Relaxed structures from a DFT study of these cases:
- N on O's site near the interface of amorphous SiO2 on amorphous InGaZnO4 (model 2)
- N on O's site with added H near the interface of amorphous SiO2 on amorphous InGaZnO4 (model 2)

They can include metastable forms and reference structures, such as a clean host or a free molecule. Learned potentials proposed many of the starting structures, and made any amorphous part.

A periodic cell (Ga20HIn20NO149Si35Zn20, charge +6), relaxed in r2SCAN:
246
Lattice="11 0 0 0 11 0 0 0 26.7144" pbc="T T T"
Zn 8.929 1.216 0.112
O 1.259 6.937 0.081
In 10.876 9.182 0.071
O 6.942 1.429 0.171
Zn 10.724 3.49 0.496
O 7.17 3.922 0.604
O 6.534 6.881 0.68
Zn 5.774 0.131 0.838
O 6.667 9.453 0.873
Zn 2.82 7.785 0.956
Ga 2.51 10.622 1.011
O 9.598 10.646 0.98
O 9.9 7.99 1.515
Zn 10.968 6.356 1.584
Zn 2.436 2.578 1.687
O 1.565 9.159 1.736
O 4.168 0.056 1.796
O 9.603 2.507 1.839
O 3.774 6.408 1.753
O 1.003 4.24 1.909
O 9.082 5.464 1.983
O 1.516 0.915 2.073
In 8.397 9.304 2.188
Zn 10.38 0.728 2.448
In 7.886 3.509 2.624
In 5.583 6.789 2.572
O 3.491 3.387 3.021
In 2.717 5.303 3.135
O 6.557 2.056 3.297
O 7.276 7.846 3.33
O 1.067 6.802 3.362
In 10.992 3.415 3.537
Ga 8.39 6.329 3.468
Ga 1.591 8.604 3.499
Ga 4.423 10.292 3.473
O 6.756 5.219 3.563
O 8.799 10.824 3.569
O 3.443 8.763 3.875
Zn 4.802 2.433 4.043
Zn 1.746 0.633 4.054
O 6.146 10.211 4.055
O 0.104 1.542 4.34
O 9.207 3.971 4.332
O 3.622 0.691 4.409
Ga 7.234 0.732 4.404
O 4.378 6.312 4.485
O 0.805 9.828 4.623
O 1.551 4.546 4.906
O 9.287 6.879 4.976
Zn 9.923 0.036 5.205
Ga 5.831 5.27 5.266
Zn 6.679 8.744 5.327
In 0.297 6.302 5.355
O 8.449 1.216 5.745
O 4.669 3.814 5.702
Ga 3.706 7.687 5.656
O 5.918 1.325 5.97
Ga 2.837 3.798 6.027
O 1.792 7.681 5.999
O 6.638 6.852 6.091
In 9.059 3.097 6.311
O 7.308 4.418 6.349
In 4.195 0.276 6.394
O 4.765 9.064 6.396
O 8.055 9.59 6.444
Ga 8.377 6.048 6.483
Ga 1.062 9.434 6.513
O 2.61 2.012 6.626
O 10.078 5.202 6.737
O 10.941 10.936 6.883
Zn 6.099 2.942 7.143
O 3.999 6.562 7.249
Zn 7.306 0.318 7.326
O 2.507 10.312 7.307
Ga 0.941 1.362 7.371
O 10.742 2.76 7.547
O 2.366 4.398 7.77
O 10.854 8.462 7.774
Ga 8.988 8.776 7.768
Zn 5.804 6.863 7.893
Zn 0.312 4.524 8.029
O 7.768 2.209 8.136
O 8.489 6.976 8.173
O 5.4 0.06 8.356
Zn 3.128 2.692 8.529
Ga 2.757 6.111 8.512
In 3.963 9.43 8.571
O 4.993 2.967 8.872
O 6.538 5.41 9.031
O 1.674 1.581 9.113
O 8.286 9.797 9.142
O 0.898 6.011 9.195
Ga 0.717 7.886 9.31
O 2.609 7.912 9.347
O 5.351 8.058 9.507
Ga 8.182 5.895 9.693
Ga 8.333 2.509 9.812
Ga 5.407 4.397 10.04
In 5.11 1.047 10.205
O 3.801 5.563 10.16
Zn 9.645 10.603 10.239
O 9.842 1.528 10.338
O 8.973 4.259 10.277
O 3.48 10.659 10.295
H 0.907 4.663 10.368
Ga 0.593 2.051 10.46
In 6.987 8.911 10.617
O 0.169 9.185 10.627
O 1.206 3.863 10.893
Ga 4.213 7.36 10.893
O 7.029 1.95 11.081
O 8.265 7.086 11.121
O 4.21 2.94 11.364
Ga 2.988 4.278 11.431
In 1.935 10.173 11.496
O 5.848 10.519 11.599
O 6.164 4.795 11.716
O 0.188 6.66 11.83
O 8.56 9.877 11.786
O 1.113 1.136 11.966
Zn 9.425 4.199 12.134
O 5.682 7.793 12.136
O 3.105 8.316 12.082
In 9.843 8.378 12.332
Zn 5.945 3.115 12.507
N 10.863 5.664 12.588
In 7.419 0.439 12.712
O 2.95 5.509 12.727
In 7.046 6.309 12.897
In 4.657 9.473 13.123
Zn 1.911 7.211 13.26
O 0.652 8.861 13.468
O 2.682 10.496 13.587
O 10.265 3.203 13.749
O 8.342 4.745 13.68
O 0.427 5.633 13.655
O 9.107 0.619 13.832
In 0.894 1.979 13.821
O 8.643 7.502 13.829
O 6.204 1.896 13.865
O 5.939 10.457 14.383
O 2.575 3.025 14.525
O 5.555 6.141 14.479
Si 1.449 9.889 14.468
In 3.646 5.131 14.575
Si 9.228 3.949 14.826
O 0.404 0.127 14.863
Si 5.772 0.908 15.104
Si 9.706 10.964 15.144
O 2.445 6.716 15.19
Si 8.576 8.007 15.394
O 9.361 9.417 15.371
O 4.274 1.259 15.621
O 8.221 2.969 15.583
O 4.431 8.259 15.633
O 6.991 8.029 15.742
Si 5.652 7.166 15.77
O 1.952 9.209 15.819
Si 3.318 2.507 15.905
O 10.062 4.739 15.972
O 4.232 3.903 16.201
Si 2.896 7.943 16.181
O 6.769 1.008 16.36
O 9.409 0.796 16.469
O 9.246 7.078 16.485
Si 8.15 1.786 16.69
O 2.217 2.231 16.995
O 5.381 6.169 17.012
Si 9.637 5.704 17.242
Si 4.934 4.703 17.543
O 2.876 7.645 17.725
O 6.141 3.792 17.998
O 8.398 5.037 18.03
O 8.263 2.375 18.168
O 0.448 0.852 18.295
O 10.774 6.078 18.299
Si 1.71 1.857 18.505
O 3.742 4.815 18.581
Si 7.629 3.769 18.683
O 1.278 3.228 19.226
O 2.909 1.095 19.287
Si 2.757 7.953 19.332
O 9.887 9.756 19.312
Si 10.798 0.086 19.579
O 3.203 9.467 19.604
Si 0.021 6.576 19.843
O 1.26 7.607 19.785
Si 3.888 5.356 20.135
O 3.735 6.953 20.114
O 7.575 3.77 20.277
Si 2.675 10.831 20.303
O 9.885 1.144 20.404
O 9.823 7.428 20.523
O 1.083 10.692 20.499
O 5.38 5.073 20.574
Si 1.317 3.956 20.681
O 0.295 5.214 20.686
Si 9.361 8.976 20.679
O 2.793 4.558 20.985
O 7.768 8.994 21.016
Si 6.562 4.378 21.396
O 3.369 0.116 21.718
Si 9.387 0.586 21.847
O 1.026 2.809 21.777
O 7.772 0.498 21.942
O 9.902 9.996 21.883
O 7.298 5.529 22.217
O 5.619 9.883 22.174
Si 7.217 9.976 22.209
O 5.907 3.207 22.294
Si 4.42 10.704 22.861
O 10.009 1.548 22.983
Si 0.447 2.271 23.169
O 9.527 4.931 23.424
O 8.85 7.373 23.421
Si 8.203 5.884 23.49
O 5.042 1.016 23.58
Si 5.356 2.593 23.659
O 7.746 9.664 23.729
O 1.359 1.216 24.024
O 3.714 9.78 23.997
O 3.944 3.27 24.183
O 0.467 3.502 24.224
O 0.852 6.035 24.359
Si 8.811 8.65 24.404
Si 10.708 4.889 24.486
O 6.467 2.895 24.816
O 7.391 5.649 24.844
O 3.107 7.337 24.949
O 10.226 9.224 24.872
Si 3.945 8.717 25.169
O 5.528 8.384 25.334
Si 1.993 6.282 25.465
Si 1.115 1.264 25.62
Si 3.426 3.442 25.69
O 8.121 8.138 25.845
O 2.725 4.878 25.914
O 10.687 1.839 26.143
O 10.143 4.93 26.054
O 2.317 2.308 26.273
O 1.375 10.799 26.261
Si 6.305 2.886 26.417
Si 6.633 8.235 26.483
O 3.531 9.281 26.645
O 4.688 3.098 26.709
In 8.191 5.69 26.687

A periodic cell (Ga20HIn20NO149Si35Zn20, charge +6), relaxed in r2SCAN:
246
Lattice="11 0 0 0 11 0 0 0 26.7144" pbc="T T T"
O 6.875 1.319 0.078
O 1.22 6.937 0.103
In 10.842 9.079 0.077
Zn 10.651 3.454 0.549
O 7.195 3.804 0.603
O 6.512 6.825 0.671
Zn 5.666 0.045 0.777
O 9.464 10.574 0.812
O 6.595 9.392 0.87
Zn 2.798 7.8 0.98
Ga 2.445 10.623 1.041
Zn 10.928 6.329 1.627
O 9.845 7.983 1.585
Zn 2.348 2.604 1.666
O 1.493 9.156 1.725
O 4.086 0.112 1.798
O 3.748 6.414 1.769
O 0.982 4.243 1.938
O 9.721 2.524 2.015
O 9.03 5.447 1.978
O 1.388 0.934 2.139
Zn 10.34 0.667 2.174
In 8.32 9.325 2.2
In 5.572 6.754 2.569
In 7.957 3.521 2.672
O 3.454 3.4 2.963
In 2.682 5.31 3.158
O 6.577 2.128 3.329
O 1.008 6.787 3.341
O 7.248 7.829 3.353
Ga 8.398 6.33 3.488
Ga 1.514 8.602 3.51
Ga 4.454 10.345 3.487
O 8.908 10.897 3.47
In 0.056 3.35 3.61
O 6.757 5.208 3.579
O 3.414 8.808 3.741
O 6.246 10.265 3.846
Zn 4.792 2.492 3.938
Zn 1.791 0.701 4.09
O 3.696 0.767 4.418
Ga 7.28 0.771 4.374
O 9.297 4.069 4.379
O 4.357 6.293 4.5
O 0.755 9.936 4.539
O 0.419 1.783 4.854
O 1.636 4.603 4.991
O 9.265 6.878 5.014
Zn 10.095 0.201 5.078
Ga 5.849 5.229 5.273
Zn 6.677 8.75 5.253
In 0.279 6.271 5.39
Ga 3.677 7.783 5.455
O 8.589 1.32 5.604
O 4.694 3.78 5.715
O 1.757 7.77 5.758
O 6.084 1.204 6.055
Ga 2.858 3.77 6.127
O 6.577 6.801 6.119
O 4.838 9.122 6.09
In 9.191 3.151 6.362
O 7.347 4.392 6.388
Ga 0.994 9.486 6.423
O 8.059 9.582 6.36
In 4.193 0.458 6.457
Ga 8.361 6.037 6.502
O 2.678 2.03 6.777
O 10.091 5.239 6.85
O 10.916 10.975 6.913
O 2.535 10.233 7.075
Zn 7.62 0.352 7.18
Zn 6.178 2.896 7.19
Ga 0.957 1.4 7.374
O 3.86 6.997 7.374
O 10.809 8.427 7.625
O 10.82 2.827 7.716
Ga 8.96 8.772 7.71
O 2.489 4.374 7.884
Zn 5.793 6.782 7.927
O 7.88 2.137 8.073
In 4.008 9.164 8.145
O 8.349 7 8.168
Zn 0.253 4.6 8.289
O 4.931 0.021 8.437
Ga 2.779 6.079 8.5
Zn 3.155 2.668 8.837
O 5.162 2.869 8.919
O 1.016 6.236 9.085
O 8.297 9.852 9.058
O 1.694 1.34 9.182
O 6.319 5.381 9.176
Ga 0.683 8.047 9.224
O 5.343 8.124 9.443
O 2.475 8.583 9.517
Ga 8.023 5.885 9.667
Ga 8.343 2.533 9.763
O 8.961 4.322 10.044
In 5.198 1.087 10.202
O 3.642 5.88 10.189
O 9.793 1.531 10.313
Ga 5.206 4.339 10.257
Zn 9.626 10.62 10.252
Ga 0.567 1.979 10.462
In 7.033 8.926 10.523
O 0.043 9.21 10.564
O 3.66 3.319 10.817
Ga 4.145 7.591 10.877
O 0.777 3.746 11.032
In 1.959 10.171 11.003
O 7.116 2.115 11.124
O 8.128 7.083 11.068
Ga 2.446 4.578 11.249
O 3.635 0.276 11.377
O 6.108 10.6 11.377
Zn 9.914 4.221 11.718
O 0.174 6.778 11.845
O 8.602 9.843 11.816
O 0.862 0.821 11.883
O 6.036 4.771 11.929
O 5.583 8.017 12.07
O 3.033 8.522 12.096
In 9.9 8.462 12.491
N 10.809 5.78 12.587
In 7.479 0.459 12.691
O 2.738 5.586 12.701
Zn 7.009 3.355 12.77
In 6.856 6.525 12.757
In 4.504 9.96 12.826
Zn 1.965 7.297 13.314
O 8.861 3.971 13.383
O 0.684 8.795 13.586
In 1.497 1.526 13.659
O 0.245 5.749 13.707
O 8.607 7.263 13.797
O 9.093 0.749 13.891
O 6.264 1.995 13.855
O 2.589 10.678 13.921
O 5.902 10.553 14.222
In 3.724 5.085 14.392
O 5.547 6.197 14.442
O 2.742 3.022 14.468
O 0.003 2.925 14.584
Si 1.398 9.826 14.629
Si 9.503 3.68 14.874
O 0.332 0.029 14.965
Si 5.818 0.966 15.043
O 9.285 9.346 15.047
Si 9.674 10.926 15.122
H 0.623 3.386 15.173
O 2.525 6.623 15.19
Si 8.517 7.941 15.311
O 4.341 1.29 15.633
O 6.949 8.095 15.641
O 8.408 2.839 15.661
Si 5.632 7.202 15.767
O 4.406 8.253 15.791
Si 3.421 2.556 15.905
O 10.017 4.819 15.91
O 1.878 9.059 15.939
O 4.295 3.962 16.167
Si 2.887 7.83 16.24
O 6.762 0.975 16.341
O 9.15 7.114 16.508
O 9.307 0.523 16.559
Si 8.167 1.65 16.747
O 2.266 2.286 16.956
O 5.531 6.158 16.999
Si 9.593 5.725 17.221
Si 4.996 4.724 17.518
O 2.831 7.478 17.776
O 6.156 3.754 17.991
O 8.431 4.958 18.03
O 0.468 0.857 18.243
O 8.247 2.279 18.21
O 10.746 6.113 18.262
Si 1.744 1.849 18.453
O 3.793 4.843 18.551
Si 7.637 3.703 18.682
O 2.934 1.065 19.228
O 1.293 3.199 19.203
Si 2.742 7.903 19.347
O 9.897 9.751 19.285
Si 10.813 0.085 19.528
O 3.193 9.43 19.552
Si 0.003 6.565 19.821
O 1.244 7.592 19.828
Si 3.902 5.345 20.117
O 3.725 6.938 20.17
Si 2.688 10.802 20.248
O 7.572 3.721 20.279
O 9.903 1.139 20.369
O 9.802 7.416 20.504
O 1.095 10.693 20.451
Si 1.32 3.938 20.65
O 5.391 5.056 20.562
O 0.282 5.184 20.638
Si 9.366 8.971 20.651
O 2.799 4.529 20.946
O 7.774 8.995 21.003
Si 6.555 4.34 21.384
O 3.378 0.074 21.672
Si 9.396 0.577 21.806
O 1.03 2.81 21.773
O 7.78 0.494 21.919
O 9.912 9.991 21.855
O 7.294 5.481 22.215
O 5.63 9.87 22.184
Si 7.227 9.973 22.197
O 5.868 3.186 22.285
Si 4.407 10.679 22.84
O 10.003 1.54 22.956
Si 0.441 2.26 23.153
O 9.507 4.904 23.449
O 8.81 7.347 23.411
Si 8.18 5.852 23.49
O 5 1.002 23.57
Si 5.315 2.578 23.649
O 7.765 9.673 23.723
O 1.325 1.192 24.031
O 3.697 9.759 23.982
O 3.904 3.252 24.19
O 0.452 3.472 24.233
O 0.818 6.008 24.393
Si 8.792 8.618 24.398
Si 10.686 4.853 24.51
O 6.435 2.878 24.803
O 7.358 5.626 24.841
O 10.218 9.167 24.871
O 3.057 7.338 24.969
Si 3.911 8.71 25.171
O 5.488 8.343 25.332
Si 1.961 6.272 25.492
Si 1.056 1.259 25.622
Si 3.395 3.429 25.699
O 8.09 8.12 25.836
O 2.711 4.873 25.936
O 10.598 1.807 26.137
O 10.114 4.878 26.076
O 2.249 2.315 26.285
O 1.313 10.814 26.302
Si 6.278 2.821 26.405
Zn 8.811 1.008 26.471
Si 6.6 8.181 26.473
O 3.506 9.298 26.646
O 4.663 3.059 26.703
In 8.146 5.613 26.684

A periodic cell (Ga20HIn20NO149Si35Zn20, charge +6), relaxed in r2SCAN:
246
Lattice="11 0 0 0 11 0 0 0 26.7144" pbc="T T T"
Zn 8.94 1.203 0.111
O 1.273 6.929 0.081
In 10.889 9.164 0.063
O 6.956 1.426 0.156
Zn 10.742 3.477 0.508
O 7.178 3.922 0.6
O 6.551 6.888 0.686
Zn 5.797 0.149 0.881
O 6.679 9.458 0.877
Zn 2.833 7.767 0.969
Ga 2.515 10.607 1.007
O 9.611 10.628 0.976
O 9.899 7.956 1.489
Zn 10.988 6.335 1.602
Zn 2.465 2.566 1.714
O 1.558 9.145 1.73
O 4.171 0.032 1.799
O 9.611 2.502 1.843
O 3.777 6.39 1.777
O 1.013 4.236 1.931
O 9.08 5.447 2.011
O 1.524 0.909 2.061
In 8.409 9.277 2.187
Zn 10.387 0.722 2.437
In 7.893 3.503 2.626
In 5.594 6.774 2.577
O 3.53 3.384 3.031
O 6.556 2.038 3.248
In 2.737 5.288 3.189
O 7.285 7.827 3.347
O 1.06 6.777 3.387
Ga 8.393 6.307 3.504
Ga 1.57 8.585 3.493
Ga 4.413 10.281 3.487
In 10.997 3.42 3.555
O 6.755 5.202 3.592
O 8.804 10.806 3.559
O 3.421 8.752 3.864
Zn 1.734 0.618 4.043
O 6.148 10.196 4.037
Zn 4.823 2.43 4.091
O 0.098 1.536 4.322
O 3.599 0.683 4.401
Ga 7.234 0.719 4.356
O 9.209 3.959 4.36
O 4.384 6.318 4.497
O 0.781 9.82 4.602
O 1.578 4.533 4.971
O 9.284 6.856 5.016
Zn 9.927 0.047 5.194
Ga 5.824 5.27 5.29
In 0.299 6.277 5.404
Zn 6.643 8.735 5.353
Ga 3.69 7.7 5.636
O 8.428 1.208 5.719
O 4.659 3.84 5.751
O 5.877 1.375 5.894
O 1.779 7.689 6.004
Ga 2.837 3.777 6.144
O 6.626 6.828 6.141
In 9.071 3.078 6.337
O 4.756 9.086 6.335
In 4.154 0.349 6.4
O 7.313 4.403 6.4
Ga 8.377 6.02 6.517
Ga 1.043 9.448 6.489
O 8.023 9.565 6.481
O 2.621 1.996 6.697
O 10.078 5.195 6.798
O 10.945 10.959 6.865
Zn 6.098 2.931 7.151
Zn 7.294 0.315 7.254
O 3.972 6.617 7.267
O 2.505 10.297 7.289
Ga 0.953 1.364 7.409
O 10.75 2.765 7.585
O 10.805 8.472 7.736
Ga 8.941 8.73 7.794
O 2.394 4.356 7.887
Zn 5.789 6.738 7.951
O 7.798 2.155 8.116
Zn 0.288 4.518 8.15
O 8.413 6.925 8.24
O 5.493 0.002 8.27
Ga 2.724 6.135 8.502
In 4.02 9.397 8.466
Zn 3.111 2.694 8.82
O 5.097 2.849 8.872
O 0.906 6.095 9.121
O 1.62 1.493 9.165
O 6.384 5.366 9.249
O 8.306 9.695 9.231
Ga 0.712 7.935 9.253
O 2.603 8.016 9.363
O 5.355 8.057 9.493
Ga 8.095 5.83 9.737
Ga 8.33 2.489 9.79
In 5.241 0.993 10.107
Ga 5.145 4.287 10.17
O 3.664 5.674 10.168
O 3.585 10.667 10.213
O 8.918 4.23 10.283
Zn 9.637 10.577 10.268
O 9.783 1.477 10.368
Ga 0.553 1.952 10.518
In 6.973 8.854 10.642
O 0.172 9.198 10.601
Ga 4.121 7.423 10.813
O 3.657 3.112 10.851
O 7.065 1.961 11.119
O 8.217 7.008 11.225
Ga 2.514 4.426 11.308
O 0.83 3.584 11.396
In 2.019 10.157 11.375
O 5.883 10.506 11.587
O 0.178 6.702 11.76
O 5.801 4.666 11.896
O 8.542 9.777 11.893
O 0.961 0.868 11.971
Zn 9.884 4.092 11.953
O 5.637 7.804 12.131
O 3.1 8.368 12.078
In 9.959 8.425 12.322
N 10.837 5.772 12.579
In 7.419 0.391 12.731
Zn 6.725 3.25 12.688
O 2.757 5.548 12.692
In 6.89 6.219 12.751
In 4.661 9.501 13.131
Zn 1.949 7.272 13.297
O 8.225 4.586 13.476
O 0.68 8.879 13.492
In 0.969 2.064 13.623
O 2.745 10.526 13.575
O 0.332 5.842 13.685
O 9.141 0.758 13.772
O 10.336 3.3 13.838
O 6.256 1.895 13.872
O 8.997 7.319 14.104
In 3.659 5.074 14.419
O 5.556 6.108 14.43
H 9.459 6.506 14.402
Si 1.495 9.948 14.438
O 5.972 10.472 14.385
O 2.626 3.02 14.48
Si 9.153 3.993 14.741
O 0.443 0.184 14.814
Si 9.761 0.094 15.069
Si 5.822 0.926 15.111
O 2.508 6.691 15.174
O 9.269 9.558 15.255
O 6.985 8.045 15.544
O 4.331 1.287 15.636
O 8.231 3.033 15.605
Si 8.584 8.151 15.551
O 4.456 8.272 15.562
Si 5.652 7.16 15.692
O 9.73 5.142 15.761
O 1.98 9.214 15.779
Si 3.353 2.527 15.882
O 4.246 3.946 16.148
Si 2.926 7.946 16.137
O 9.476 0.883 16.424
O 6.831 1.006 16.366
Si 8.188 1.821 16.691
O 9.138 7.372 16.806
O 2.258 2.259 16.979
O 5.462 6.192 16.965
Si 9.514 5.849 17.267
Si 4.949 4.734 17.489
O 2.952 7.67 17.684
O 6.129 3.791 17.969
O 8.337 5.084 18.034
O 8.291 2.418 18.164
O 10.758 6.03 18.246
O 0.486 0.852 18.267
Si 1.745 1.863 18.483
O 3.768 4.875 18.536
Si 7.602 3.786 18.683
O 1.296 3.225 19.209
O 2.94 1.104 19.272
Si 2.78 7.967 19.289
O 9.911 9.768 19.274
Si 10.828 0.093 19.553
O 3.22 9.479 19.574
O 1.266 7.609 19.673
Si 0.039 6.571 19.786
Si 3.906 5.377 20.105
O 3.731 6.971 20.107
O 7.561 3.773 20.274
Si 2.701 10.838 20.288
O 9.912 1.151 20.375
O 9.842 7.431 20.459
O 1.108 10.698 20.478
O 5.397 5.1 20.553
O 0.33 5.227 20.644
Si 9.382 8.981 20.641
Si 1.342 3.957 20.661
O 2.823 4.554 20.946
O 7.791 8.996 20.985
Si 6.554 4.387 21.399
O 3.393 0.108 21.705
Si 9.413 0.587 21.817
O 1.047 2.829 21.772
O 9.93 9.996 21.843
O 7.797 0.497 21.906
O 7.301 5.521 22.23
O 5.643 9.882 22.156
Si 7.241 9.976 22.185
O 5.884 3.218 22.284
Si 4.442 10.695 22.852
O 10.034 1.546 22.955
Si 0.466 2.275 23.162
O 9.534 4.93 23.431
O 8.851 7.372 23.411
Si 8.21 5.881 23.501
O 5.062 1.011 23.565
Si 5.355 2.591 23.656
O 7.775 9.671 23.701
O 1.372 1.218 24.02
O 3.736 9.771 23.987
O 3.941 3.254 24.183
O 0.472 3.499 24.221
O 0.857 6.029 24.363
Si 8.822 8.649 24.396
Si 10.714 4.884 24.496
O 6.471 2.901 24.806
O 7.409 5.653 24.86
O 3.116 7.327 24.933
O 10.242 9.211 24.861
Si 3.951 8.708 25.166
O 5.535 8.382 25.338
Si 2.004 6.277 25.464
Si 1.125 1.26 25.619
Si 3.432 3.433 25.694
O 8.125 8.154 25.834
O 2.737 4.873 25.911
O 10.695 1.833 26.14
O 10.154 4.919 26.064
O 2.322 2.304 26.277
O 1.385 10.792 26.252
Si 6.317 2.885 26.41
Si 6.642 8.243 26.486
O 3.523 9.261 26.64
O 4.699 3.09 26.704
In 8.209 5.693 26.707

A periodic cell (Ga20HIn20NO149Si35Zn20, charge +6), relaxed in r2SCAN:
246
Lattice="11 0 0 0 11 0 0 0 26.7144" pbc="T T T"
O 4.715 3.086 0.009
Zn 8.955 1.222 0.109
O 1.272 6.906 0.112
In 10.88 9.182 0.071
O 6.971 1.415 0.16
Zn 10.802 3.474 0.539
O 7.206 3.907 0.605
O 6.579 6.872 0.692
Zn 5.801 0.145 0.88
O 6.67 9.446 0.877
Zn 2.838 7.768 0.973
Ga 2.518 10.608 1.019
O 9.605 10.645 0.985
O 9.905 7.984 1.518
Zn 10.984 6.361 1.615
O 3.797 6.381 1.747
O 1.558 9.144 1.733
O 4.173 0.057 1.804
Zn 2.532 2.514 1.786
O 9.657 2.51 1.874
O 1.08 4.168 1.97
O 9.115 5.45 2.018
O 1.523 0.894 2.099
In 8.4 9.3 2.181
Zn 10.369 0.717 2.474
In 7.944 3.516 2.641
In 5.614 6.75 2.566
O 3.617 3.383 3.061
In 2.758 5.267 3.145
O 6.618 2.041 3.222
O 7.3 7.843 3.341
O 1.092 6.77 3.384
Ga 8.417 6.338 3.491
Ga 1.571 8.581 3.489
Ga 4.412 10.308 3.496
In 0.044 3.368 3.597
O 6.804 5.204 3.603
O 8.812 10.803 3.581
O 3.425 8.762 3.847
O 6.152 10.223 4.038
Zn 1.696 0.554 4.081
Zn 4.901 2.464 4.139
O 3.556 0.678 4.41
Ga 7.244 0.737 4.369
O 0.078 1.483 4.396
O 9.263 3.916 4.415
O 4.432 6.336 4.445
O 0.767 9.751 4.659
O 1.606 4.517 4.936
O 9.348 6.815 4.994
Ga 5.856 5.31 5.304
Zn 6.716 8.743 5.306
Zn 9.896 10.933 5.256
In 0.364 6.27 5.402
Ga 3.761 7.735 5.577
O 8.401 1.132 5.794
O 5.825 1.531 5.787
O 4.686 3.937 5.849
Ga 2.861 3.838 6.146
O 6.715 6.844 6.079
O 1.86 7.657 6.059
O 4.784 9.15 6.29
In 4.196 0.416 6.377
In 9.069 3.019 6.356
O 7.382 4.406 6.436
O 8.154 9.506 6.423
Ga 8.446 6.005 6.501
Ga 1.091 9.393 6.552
O 2.649 2.087 6.812
O 10.187 5.316 6.896
O 10.939 10.873 6.941
Zn 6.107 2.947 7.203
O 4.169 6.661 7.167
O 2.519 10.39 7.252
Zn 7.443 0.223 7.365
Ga 0.953 1.313 7.437
O 10.781 2.767 7.547
O 2.339 4.581 7.808
O 10.851 8.323 7.816
Ga 9.007 8.681 7.79
Zn 5.943 6.8 7.931
O 5.567 0.023 8.179
O 7.78 2.141 8.153
Zn 0.342 4.52 8.176
O 8.343 6.926 8.232
Ga 2.898 6.276 8.385
In 4.045 9.433 8.388
Zn 3.061 2.687 8.806
O 5.074 2.821 8.968
O 2.538 8.028 9.078
O 8.344 9.778 9.13
O 1.552 1.477 9.211
O 6.345 5.341 9.22
Ga 0.722 7.838 9.376
O 5.446 8.178 9.433
O 1.003 5.921 9.618
Ga 8.04 5.806 9.735
Ga 8.317 2.504 9.827
In 5.344 0.954 10.036
O 3.771 5.925 10.079
Ga 5.016 4.373 10.16
O 3.619 10.684 10.15
O 8.884 4.245 10.302
Zn 9.714 10.547 10.258
O 9.757 1.46 10.357
Ga 0.493 2.029 10.548
O 3.281 3.512 10.595
In 7.085 8.88 10.613
O 0.21 9.137 10.665
Ga 4.332 7.529 10.805
Ga 2.042 4.821 10.873
O 7.041 2.01 11.147
O 8.199 7.008 11.156
In 2.025 10.255 11.335
O 0.631 3.665 11.439
O 5.929 10.517 11.539
O 8.604 9.825 11.817
O 5.653 4.781 11.924
O 3.135 8.418 11.948
O 0.983 0.945 11.976
Zn 9.749 4.184 12.038
O 5.695 7.856 12.133
H 3.897 5.349 12.196
O 0.3 6.701 12.2
O 2.975 5.497 12.537
In 9.899 8.395 12.456
In 7.44 0.43 12.705
Zn 6.582 3.322 12.694
In 6.978 6.309 12.874
N 10.911 5.689 12.958
In 4.675 9.558 13.079
Zn 1.994 7.41 13.213
O 8.126 4.539 13.496
O 0.699 8.948 13.498
O 2.758 10.546 13.53
In 0.903 2.136 13.631
O 9.125 0.697 13.783
O 6.209 1.893 13.838
O 10.192 3.214 13.816
O 0.658 5.429 13.85
O 8.693 7.369 13.872
O 5.44 6.17 14.442
Si 1.502 10.02 14.434
O 5.962 10.476 14.361
O 2.562 3.1 14.514
In 3.529 5.125 14.536
O 0.432 0.233 14.819
Si 9.077 3.942 14.767
Si 9.74 0.023 15.077
Si 5.778 0.93 15.085
O 2.477 6.84 15.076
O 9.341 9.457 15.204
Si 8.568 8.038 15.378
O 4.266 1.292 15.565
O 8.126 2.971 15.591
O 6.968 8.025 15.638
Si 5.619 7.18 15.743
O 4.45 8.323 15.67
O 9.796 4.929 15.83
O 2.007 9.332 15.793
Si 3.312 2.531 15.885
Si 2.901 8.033 16.146
O 4.21 3.938 16.175
O 9.381 0.794 16.429
O 6.735 0.994 16.377
O 9.196 7.254 16.608
Si 8.12 1.773 16.691
O 2.227 2.236 16.983
O 5.404 6.176 16.99
Si 9.521 5.787 17.221
Si 4.926 4.717 17.519
O 2.813 7.631 17.663
O 6.106 3.772 17.979
O 8.312 5.078 18.016
O 8.261 2.395 18.154
O 0.449 0.847 18.275
O 10.72 6.023 18.254
Si 1.715 1.848 18.49
O 3.74 4.832 18.564
Si 7.592 3.777 18.669
O 1.284 3.215 19.216
O 2.911 1.085 19.274
Si 2.721 7.94 19.278
O 9.886 9.753 19.287
O 3.163 9.457 19.54
Si 10.796 0.082 19.56
O 1.23 7.567 19.727
Si 10.987 6.542 19.795
Si 3.878 5.371 20.12
O 3.72 6.966 20.066
O 7.541 3.774 20.262
Si 2.669 10.812 20.281
O 9.884 1.137 20.39
O 9.799 7.412 20.473
O 1.078 10.69 20.485
O 5.364 5.096 20.587
Si 1.309 3.948 20.668
O 0.266 5.191 20.652
Si 9.357 8.965 20.65
O 2.774 4.579 20.965
O 7.767 8.989 20.999
Si 6.546 4.383 21.399
O 3.372 0.063 21.698
Si 9.399 0.57 21.835
O 1.038 2.805 21.774
O 7.784 0.488 21.937
O 9.908 9.977 21.857
O 7.309 5.512 22.226
O 5.63 9.869 22.174
Si 7.226 9.966 22.202
O 5.889 3.212 22.294
Si 4.422 10.683 22.854
O 10.034 1.523 22.973
Si 0.466 2.256 23.168
O 9.536 4.917 23.448
O 8.861 7.361 23.419
Si 8.214 5.872 23.499
O 5.033 1.009 23.557
Si 5.353 2.583 23.661
O 7.762 9.653 23.718
O 1.378 1.206 24.032
O 3.728 9.761 24.002
O 3.948 3.257 24.202
O 0.481 3.486 24.222
O 0.859 6.016 24.385
Si 8.824 8.64 24.4
Si 10.72 4.866 24.507
O 6.473 2.879 24.814
O 7.407 5.647 24.858
O 10.241 9.211 24.868
O 3.11 7.321 24.97
Si 3.952 8.701 25.182
O 5.533 8.359 25.349
Si 2.003 6.26 25.49
Si 1.138 1.258 25.631
Si 3.442 3.421 25.715
O 8.134 8.143 25.843
O 2.735 4.856 25.936
O 10.167 4.893 26.08
O 10.712 1.84 26.155
O 2.343 2.282 26.295
O 1.384 10.789 26.269
Si 6.331 2.875 26.419
Si 6.649 8.227 26.488
In 8.224 5.669 26.696
O 3.535 9.268 26.656
